* bare TiN(111) with Ti as the outermost layer, etch step CHF3(g) → CHF2 (on 3 Ti) + F (on 3 Ti) (CHF3 breaking its C-F bond), A = 0.93 nm² per surface cell: r2SCAN+rVV10 (remark: r2SCAN+rVV10's magnetism here may be an artefact) Bader charge of the reacting Ti atom at the transition state 1.13 e, Bader charge of the reacting C atom at the transition state 1.68 e, Bader charge of the reacting F atom at the transition state -0.73 e